Compound, Space group, System, Functional, Remark, Energy of formation [eV]
zinc-blende BP, F-43m, "neutral P-on-B antisite defect, 54-atom supercell, P-rich conditions", PBE+D3(BJ), doubtful: it includes the strain energy of another functional's geometry, 2.4
ordered Si1.5Ge1.5N4, R3, "neutral Ge-on-Si antisite defect, 28-atom host supercell, chemical potentials taken from the elemental phases", LDA, doubtful: it includes the strain energy of another functional's geometry, 2.6
ordered Al1.5Ga1.5As2Bi, Cm, "neutral native As interstitial, 48-atom host supercell, chemical potentials taken from the elemental phases", r2SCAN, doubtful, 2.5
ordered W0.75Mo0.25STe, Pm, "neutral S-site vacancy (site 4 of 4), 24-atom host supercell, chemical potentials taken from the elemental phases", r2SCAN+D3(BJ), -, 2.7